According to DFT (LDA), a neutral missing silicon atom (next to 2 Si and 2 Sn) in Ge3Si2Sn (Pmm2, orthorhombic) (24-atom host supercell, chemical potentials taken from the elemental phases) (remark: doubtful: it includes the strain energy of another functional's geometry) has a formation energy E_f of 2.20 eV.
At the r2SCAN+SOC level, a neutral scandium-on-palladium antisite (site 2 of 2) in HfPd6Sc (P6_3/mmc, hexagonal) (32-atom host supercell, chemical potentials taken from the elemental phases) (remark: doubtful: it includes the strain energy of another functional's geometry) shows a formation energy E_f of 0.63 eV.
At the DFT-HSE06 level, a neutral missing titanium atom in C3Nb3Ti (R3m, rhombohedral) (28-atom host supercell, chemical potentials taken from the elemental phases) (remark: doubtful: it includes the strain energy of another functional's geometry) shows a formation energy E_f of 5.41 eV.
According to DFT-PBEsol, a neutral Ni vacancy in SrNi2V2O8 (R-3) (52-atom cell, from the pure elements) has a formation energy E_f of 1.82 eV.
At the DFT-HSE06 level, a neutral hydrogen interstitial defect in AgO3Ru (Pmmm, orthorhombic) (30-atom host supercell, chemical potentials taken from the elemental phases) (remark: doubtful: it includes the strain energy of another functional's geometry) shows a formation energy E_f of -0.55 eV.
At the rev-vdW-DF2 level, a neutral S vacancy (site 4 of 6) in Ta3WS6Te2 (P1) (24-atom cell, from the pure elements) (remark: doubtful: it includes the strain energy of another functional's geometry) shows a formation energy E_f of 3.44 eV.
According to r2SCAN+rVV10, a neutral oxygen interstitial defect in S3SeSnTi (P3m1, trigonal) (36-atom host supercell, chemical potentials taken from the elemental phases) (remark: doubtful: it includes the strain energy of another functional's geometry) has a formation energy E_f of -1.02 eV.
At the DFT-PBEsol level, a neutral Ag-on-S antisite (5-fold site) in Ag3Bi3ZrS8 (R-3m) (30-atom cell, from the pure elements) shows a formation energy E_f of 2.13 eV.